{"compound": "monoclinic TlV₅Se₈", "space_group": "Cm", "method": "r²SCAN", "formation energy per atom [eV per atom]": -0.9}
{"compound": "PdO2", "space_group": "P-3m1", "method": "vdW-DF-cx", "computed difference between the minimum direct gap and the fundamental band gap of the freestanding monolayer [eV]": 0.39, "depth of the highest occupied state below the vacuum level in an isolated layer [eV]": 7.64, "vacuum potential step across an isolated monolayer [eV]": 0.00, "computed band gap shift of the free-standing single layer relative to the bulk [eV]": 0.55, "2D magnetization M_2D of a freestanding layer [μB per nm²]": 0}